First-principles data

Ga4S4TeSe (space group Imm2)
functional: DFT (r2SCAN)
energy of mixing from Ga2S2Te and Ga2S2Se in the I41md structure: 1.500 meV/atom